First-principles data

Hg₂₄Zn₇PdSe₃₂ [C2, monoclinic] by r2SCAN -> calculated energy gap 0.00 eV